H-transfer step from adsorbed C2H4 to the Mo(110) surface, C2H4* → CH2CH* + H* / harmonic transition-state theory on r2SCAN+rVV10//rev-vdW-DF2 (remark: the same calculation in rev-vdW-DF2 missed its lab check on barriers) / base-10 logarithm of the forward reaction rate constant in s⁻¹ at 200 °C: 9.5 / base-10 logarithm of the forward reaction rate constant in s⁻¹ at 300 °C: 10.2 / base-10 logarithm of the forward reaction rate constant in s⁻¹ at 400 °C: 10.7 / log10 of the reverse reaction rate per site in s⁻¹ at unit coverages and 300 °C: 4.4 / log10 of the reaction probability per gas-surface collision at 300 °C: 0.0
Co(CO)* → Co* + CO* on the Co(0001) surface / harmonic transition-state theory on optB88-vdW//rev-vdW-DF2 (remark: the same calculation in rev-vdW-DF2 missed its lab check on barriers) / base-10 logarithm of the forward reaction rate constant in s⁻¹ at 200 °C: 12.1 / base-10 logarithm of the forward reaction rate constant in s⁻¹ at 300 °C: 12.2 / base-10 logarithm of the forward reaction rate constant in s⁻¹ at 400 °C: 12.3 / log10 of the reverse reaction rate per site in s⁻¹ at unit coverages and 300 °C: 10.9
dissociation of adsorbed CH2CCHC into adsorbed CHCCHC and H on Ni/Si-terminated NiSi(010) (b < a < c setting) / harmonic transition-state theory on rev-vdW-DF2 (remark: this method missed its lab check on barriers; the surface itself rearranges) / base-10 logarithm of the forward reaction rate constant in s⁻¹ at 200 °C: 1.8 / base-10 logarithm of the forward reaction rate constant in s⁻¹ at 300 °C: 3.8 / base-10 logarithm of the forward reaction rate constant in s⁻¹ at 400 °C: 5.2 / log10 of the reverse reaction rate per site in s⁻¹ at unit coverages and 300 °C: 8.7
the reaction Ru(acac)(CO)2* → Ru(CO)2* + acac* on Ru(10-11), acac: acetylacetonate / harmonic transition-state theory on r2SCAN+rVV10//rev-vdW-DF2 (remark: the same calculation in rev-vdW-DF2 missed its lab check on barriers) / base-10 logarithm of the forward reaction rate constant in s⁻¹ at 200 °C: -1.3 / base-10 logarithm of the forward reaction rate constant in s⁻¹ at 300 °C: 1.0 / base-10 logarithm of the forward reaction rate constant in s⁻¹ at 400 °C: 2.7 / log10 of the reverse reaction rate per site in s⁻¹ at unit coverages and 300 °C: -4.0
reaction Ti(N(CH3)2)2(C2H5)Cl* → Ti(N(CH3)2)2Cl* + C2H5* on Al-terminated Al3Ti(110) / harmonic transition-state theory on r2SCAN+rVV10//rev-vdW-DF2 (remark: the same calculation in rev-vdW-DF2 missed its lab check on barriers; may include the slab's own magnetism) / base-10 logarithm of the forward reaction rate constant in s⁻¹ at 200 °C: 6.9 / base-10 logarithm of the forward reaction rate constant in s⁻¹ at 300 °C: 8.1 / base-10 logarithm of the forward reaction rate constant in s⁻¹ at 400 °C: 9.0 / log10 of the reverse reaction rate per site in s⁻¹ at unit coverages and 300 °C: 4.3
elementary step SiN(CH3)2* + H* → HN(CH3)2* + Si* on CoSi(100) with mixed Co/Si termination / harmonic transition-state theory on r2SCAN+rVV10//rev-vdW-DF2 (remark: the same calculation in rev-vdW-DF2 missed its lab check on barriers; the saddle is only one stage's, and another may be higher; DFT didn't follow the whole path; the slab's lower magnetic state isn't used) / log10 k_fwd (s⁻¹ per site, unit coverages) at 200 °C: 5.2 / log10 k_fwd (s⁻¹ per site, unit coverages) at 300 °C: 6.7 / log10 k_fwd (s⁻¹ per site, unit coverages) at 400 °C: 7.8 / log10 of the reverse reaction rate per site in s⁻¹ at unit coverages and 300 °C: 4.0
surface dissociation step CH3NCH2* + * → CH3NCH* + H* on Al/Ni-terminated NiAl(110) / harmonic transition-state theory on rev-vdW-DF2 (remark: this method missed its lab check on barriers) / base-10 logarithm of the forward reaction rate constant in s⁻¹ at 200 °C: 9.9 / base-10 logarithm of the forward reaction rate constant in s⁻¹ at 300 °C: 10.5 / base-10 logarithm of the forward reaction rate constant in s⁻¹ at 400 °C: 10.9 / log10 of the reverse reaction rate per site in s⁻¹ at unit coverages and 300 °C: 8.0 / log10 of the reaction probability per gas-surface collision at 300 °C: 0.0
the reaction Rh(Me-amd)(CO)* → Rh(Me-amd)* + CO* on Si-terminated MnP-type RhSi(011) (axes b < a < c), Me-amd: N,N'-dimethylacetamidinate / harmonic transition-state theory on RPBE//rev-vdW-DF2 / base-10 logarithm of the forward reaction rate constant in s⁻¹ at 200 °C: 0.2 / base-10 logarithm of the forward reaction rate constant in s⁻¹ at 300 °C: 2.3 / base-10 logarithm of the forward reaction rate constant in s⁻¹ at 400 °C: 3.9 / log10 of the reverse reaction rate per site in s⁻¹ at unit coverages and 300 °C: 7.4
the reaction CH3CCHCCH3* → CH3CCHCCH2* + H* on Al-terminated θ-CuAl2(001) precovered with 10.9 O per nm², 1.46 nm² cell / harmonic transition-state theory on RPBE//rev-vdW-DF2 (remark: the surface itself rearranges; the layer has a lower arrangement that the search missed; the barrier may be too high, as the path starts above the reactants' lowest state; the layer rearranges into a higher form than its reference, and a lower one may exist; may include a further rebuilding of the surface) / base-10 logarithm of the forward reaction rate constant in s⁻¹ at 200 °C: -11.4 / base-10 logarithm of the forward reaction rate constant in s⁻¹ at 300 °C: -7.2 / base-10 logarithm of the forward reaction rate constant in s⁻¹ at 400 °C: -4.3
the reaction cyclo[C(CH3)CH2CH2CH2CH2]* → cyclo[C(CH3)CH2CH2CH2CH]* + H* on Pt(111) / harmonic transition-state theory on RPBE//rev-vdW-DF2 / base-10 logarithm of the forward reaction rate constant in s⁻¹ at 200 °C: 7.2 / base-10 logarithm of the forward reaction rate constant in s⁻¹ at 300 °C: 8.2 / base-10 logarithm of the forward reaction rate constant in s⁻¹ at 400 °C: 9.0 / log10 of the reverse reaction rate per site in s⁻¹ at unit coverages and 300 °C: 5.0
CH3CH(CH3)OH(a) → CH3CH(CH3)O(a) + H(a) on the Si-terminated (111) face of TiSi2, Strukturbericht C54 / harmonic transition-state theory on RPBE//rev-vdW-DF2 / base-10 logarithm of the forward reaction rate constant in s⁻¹ at 200 °C: 8.1 / base-10 logarithm of the forward reaction rate constant in s⁻¹ at 300 °C: 8.9 / base-10 logarithm of the forward reaction rate constant in s⁻¹ at 400 °C: 9.4 / log10 of the reverse reaction rate per site in s⁻¹ at unit coverages and 300 °C: 4.2 / log10 of the reaction probability per gas-surface collision at 300 °C: -8.4
reaction of adsorbed Si2H6 with adsorbed Cl to form adsorbed SiH3SiH2 and adsorbed HCl on the Si-terminated (110) facet of Mo3Si / harmonic transition-state theory on r2SCAN+rVV10//rev-vdW-DF2 (remark: the same calculation in rev-vdW-DF2 missed its lab check on barriers; an adsorbate has partly split) / log10 k_fwd (s⁻¹ per site, unit coverages) at 200 °C: 8.6 / log10 k_fwd (s⁻¹ per site, unit coverages) at 300 °C: 9.3 / log10 k_fwd (s⁻¹ per site, unit coverages) at 400 °C: 9.9 / log10 of the reverse reaction rate per site in s⁻¹ at unit coverages and 300 °C: 12.1
Ta(CH3)2* dissociation to Ta(CH3)* + CH3* on TaSi2(10-12)-Si / harmonic transition-state theory on optB88-vdW//rev-vdW-DF2 (remark: the same calculation in rev-vdW-DF2 missed its lab check on barriers) / base-10 logarithm of the forward reaction rate constant in s⁻¹ at 200 °C: 10.3 / base-10 logarithm of the forward reaction rate constant in s⁻¹ at 300 °C: 10.7 / base-10 logarithm of the forward reaction rate constant in s⁻¹ at 400 °C: 11.0 / log10 of the reverse reaction rate per site in s⁻¹ at unit coverages and 300 °C: 6.4
NH2(ads) → NH(ads) + H(ads) on MoSi2(112) (tetragonal, Si termination, N precoverage 9.7 nm⁻²), in-plane cell area 1.24 nm² / harmonic transition-state theory on optB88-vdW//rev-vdW-DF2 (remark: the same calculation in rev-vdW-DF2 missed its lab check on clean surfaces' barriers; the surface itself rearranges; the layer has a lower arrangement that the search missed; the barrier may be too high, as the path starts above the reactants' lowest state; may include a further rebuilding of the surface; the barrier may be too low, as DFT didn't follow the whole path) / base-10 logarithm of the forward reaction rate constant in s⁻¹ at 200 °C: -7.7 / base-10 logarithm of the forward reaction rate constant in s⁻¹ at 300 °C: -4.3 / base-10 logarithm of the forward reaction rate constant in s⁻¹ at 400 °C: -1.8
O-transfer step from adsorbed CH3C(O)CHC(O)O to the Cu(111) surface, CH3C(O)CHC(O)O* → CH3C(O)CHCO* + O* / harmonic transition-state theory on r2SCAN+rVV10//rev-vdW-DF2 (remark: the same calculation in rev-vdW-DF2 missed its lab check on barriers) / base-10 logarithm of the forward reaction rate constant in s⁻¹ at 200 °C: -1.1 / base-10 logarithm of the forward reaction rate constant in s⁻¹ at 300 °C: 1.5 / base-10 logarithm of the forward reaction rate constant in s⁻¹ at 400 °C: 3.4 / log10 of the reverse reaction rate per site in s⁻¹ at unit coverages and 300 °C: 8.8
reaction SiH3Cl* → SiH2Cl* + H* on Si-terminated CoSi2(111) precovered with 5.4 SiCl per nm², in-plane cell area 1.12 nm² / harmonic transition-state theory on optB88-vdW//rev-vdW-DF2 (remark: the same calculation in rev-vdW-DF2 missed its lab check on clean surfaces' barriers; DFT didn't follow the whole path) / base-10 logarithm of the forward reaction rate constant in s⁻¹ at 200 °C: 3.1 / base-10 logarithm of the forward reaction rate constant in s⁻¹ at 300 °C: 4.5 / base-10 logarithm of the forward reaction rate constant in s⁻¹ at 400 °C: 5.5 / log10 of the reverse reaction rate per site in s⁻¹ at unit coverages and 300 °C: 2.8
the reaction cyclo[C(CH3)(SiI)CHCHCHCH]* → cyclo[C(CH3)(Si)CHCHCHCH]* + I* on Si-terminated PtSi(011) (axes b < a < c) / harmonic transition-state theory on r2SCAN+rVV10//rev-vdW-DF2 (remark: the same calculation in rev-vdW-DF2 missed its lab check on barriers; the saddle has no imaginary mode on a rigid slab) / base-10 logarithm of the forward reaction rate constant in s⁻¹ at 200 °C: 11.5 / base-10 logarithm of the forward reaction rate constant in s⁻¹ at 300 °C: 11.7 / base-10 logarithm of the forward reaction rate constant in s⁻¹ at 400 °C: 11.8 / log10 of the reverse reaction rate per site in s⁻¹ at unit coverages and 300 °C: 8.0
H-transfer step from adsorbed CH2CCHCH to the Ir(111) surface, CH2CCHCH* → CH2CCHC* + H* / harmonic transition-state theory on optB88-vdW//rev-vdW-DF2 (remark: the same calculation in rev-vdW-DF2 missed its lab check on barriers) / base-10 logarithm of the forward reaction rate constant in s⁻¹ at 200 °C: 8.2 / base-10 logarithm of the forward reaction rate constant in s⁻¹ at 300 °C: 9.0 / base-10 logarithm of the forward reaction rate constant in s⁻¹ at 400 °C: 9.6 / log10 of the reverse reaction rate per site in s⁻¹ at unit coverages and 300 °C: 8.5
dissociation of adsorbed Rh(acac)3 into adsorbed Rh(CH3C(O)CHC(CH2)O)(acac)2 and adsorbed H on Rh(111), acac: acetylacetonate / harmonic transition-state theory on optB88-vdW//rev-vdW-DF2 (remark: the same calculation in rev-vdW-DF2 missed its lab check on barriers) / base-10 logarithm of the forward reaction rate constant in s⁻¹ at 200 °C: 8.9 / base-10 logarithm of the forward reaction rate constant in s⁻¹ at 300 °C: 9.6 / base-10 logarithm of the forward reaction rate constant in s⁻¹ at 400 °C: 10.1 / log10 of the reverse reaction rate per site in s⁻¹ at unit coverages and 300 °C: 0.3 / log10 of the reaction probability per gas-surface collision at 300 °C: 0.0
the reaction CH3C(C)CCH3* → CH3C(C)CCH2* + H* on Ru/Si-terminated CsCl-type RuSi(110) / harmonic transition-state theory on optB88-vdW//rev-vdW-DF2 (remark: the same calculation in rev-vdW-DF2 missed its lab check on barriers) / base-10 logarithm of the forward reaction rate constant in s⁻¹ at 200 °C: 4.6 / base-10 logarithm of the forward reaction rate constant in s⁻¹ at 300 °C: 6.0 / base-10 logarithm of the forward reaction rate constant in s⁻¹ at 400 °C: 7.0 / log10 of the reverse reaction rate per site in s⁻¹ at unit coverages and 300 °C: 8.6
surface dissociation step H2O* + * → OH* + H* on Al/Ir-terminated IrAl(110) / harmonic transition-state theory on r2SCAN+rVV10//rev-vdW-DF2 (remark: the same calculation in rev-vdW-DF2 missed its lab check on barriers) / base-10 logarithm of the forward reaction rate constant in s⁻¹ at 200 °C: 8.1 / base-10 logarithm of the forward reaction rate constant in s⁻¹ at 300 °C: 8.8 / base-10 logarithm of the forward reaction rate constant in s⁻¹ at 400 °C: 9.3 / log10 of the reverse reaction rate per site in s⁻¹ at unit coverages and 300 °C: 1.8 / log10 of the reaction probability per gas-surface collision at 300 °C: -1.0
reaction between adsorbed Al(CH3CH(CH2)CH3)3 and adsorbed Ta(CH3)3Cl2 yielding Al(CH3CH(CH2)CH3)3Cl and Ta(CH3)3Cl adsorbates on aluminum-terminated Al3Ta(110) / harmonic transition-state theory on optB88-vdW//rev-vdW-DF2 (remark: the same calculation in rev-vdW-DF2 missed its lab check on barriers; an adsorbed state has a lower form, perhaps behind a barrier; a lower minimum lies just before the saddle) / log10 k_fwd (s⁻¹ per site, unit coverages) at 200 °C: 13.0 / log10 k_fwd (s⁻¹ per site, unit coverages) at 300 °C: 13.1 / log10 k_fwd (s⁻¹ per site, unit coverages) at 400 °C: 13.1
the reaction Sc(acac)3* → Sc(acac)2* + acac* on Al/Sc-terminated Al3Sc(111), acac: acetylacetonate / harmonic transition-state theory on r2SCAN+rVV10//rev-vdW-DF2 (remark: the same calculation in rev-vdW-DF2 missed its lab check on barriers; DFT didn't follow the whole path) / base-10 logarithm of the forward reaction rate constant in s⁻¹ at 200 °C: 5.3 / base-10 logarithm of the forward reaction rate constant in s⁻¹ at 300 °C: 6.7 / base-10 logarithm of the forward reaction rate constant in s⁻¹ at 400 °C: 7.6 / log10 of the reverse reaction rate per site in s⁻¹ at unit coverages and 300 °C: 7.2 / log10 of the reaction probability per gas-surface collision at 300 °C: 0.0
W(CH2)* → W* + CH2* on the W(110) surface / harmonic transition-state theory on rev-vdW-DF2 (remark: this method missed its lab check on barriers) / base-10 logarithm of the forward reaction rate constant in s⁻¹ at 200 °C: 10.5 / base-10 logarithm of the forward reaction rate constant in s⁻¹ at 300 °C: 10.8 / base-10 logarithm of the forward reaction rate constant in s⁻¹ at 400 °C: 11.1 / log10 of the reverse reaction rate per site in s⁻¹ at unit coverages and 300 °C: 7.6
dissociation of Al(N(CH3)2)2(acac)* into Al(N(CH3)2)(acac)* and N(CH3)2* on Al/Rh-terminated RhAl(110), acac: acetylacetonate / harmonic transition-state theory on RPBE//rev-vdW-DF2 (remark: the reactant is unbound in this method, so this means little) / base-10 logarithm of the forward reaction rate constant in s⁻¹ at 200 °C: 13.0 / base-10 logarithm of the forward reaction rate constant in s⁻¹ at 300 °C: 13.1 / base-10 logarithm of the forward reaction rate constant in s⁻¹ at 400 °C: 13.1
elementary step CH3CCH2* → CH3* + CH2C* on TiN(100) with mixed N/Ti termination / harmonic transition-state theory on rev-vdW-DF2 (remark: this method missed its lab check on barriers) / base-10 logarithm of the forward reaction rate constant in s⁻¹ at 200 °C: -3.0 / base-10 logarithm of the forward reaction rate constant in s⁻¹ at 300 °C: -0.4 / base-10 logarithm of the forward reaction rate constant in s⁻¹ at 400 °C: 1.4 / log10 of the reverse reaction rate per site in s⁻¹ at unit coverages and 300 °C: 5.9
reaction RuCp2* → Ru(Cp)* + (Cp)* on Al-terminated RuAl(100) / harmonic transition-state theory on optB88-vdW//rev-vdW-DF2 (remark: the same calculation in rev-vdW-DF2 missed its lab check on barriers; the saddle is mainly another motion than the bond's breaking) / base-10 logarithm of the forward reaction rate constant in s⁻¹ at 200 °C: -4.1 / base-10 logarithm of the forward reaction rate constant in s⁻¹ at 300 °C: -1.4 / base-10 logarithm of the forward reaction rate constant in s⁻¹ at 400 °C: 0.6 / log10 of the reverse reaction rate per site in s⁻¹ at unit coverages and 300 °C: -19.9 / log10 of the reaction probability per gas-surface collision at 300 °C: -12.0
splitting of chemisorbed CH3NH2 into adsorbed CH3NH and a hydrogen adatom on Si-terminated WSi2(112) with the tetragonal structure / harmonic transition-state theory on RPBE//rev-vdW-DF2 / base-10 logarithm of the forward reaction rate constant in s⁻¹ at 200 °C: 4.3 / base-10 logarithm of the forward reaction rate constant in s⁻¹ at 300 °C: 5.8 / base-10 logarithm of the forward reaction rate constant in s⁻¹ at 400 °C: 6.8 / log10 of the reverse reaction rate per site in s⁻¹ at unit coverages and 300 °C: -1.3 / log10 of the reaction probability per gas-surface collision at 300 °C: -5.1
CH3C(CH2)N* dissociation into CH3CCH2* and N* on the N-terminated ε-TaN(10-11) surface / harmonic transition-state theory on RPBE//rev-vdW-DF2 / base-10 logarithm of the forward reaction rate constant in s⁻¹ at 200 °C: -0.3 / base-10 logarithm of the forward reaction rate constant in s⁻¹ at 300 °C: 2.1 / base-10 logarithm of the forward reaction rate constant in s⁻¹ at 400 °C: 3.8 / log10 of the reverse reaction rate per site in s⁻¹ at unit coverages and 300 °C: 0.0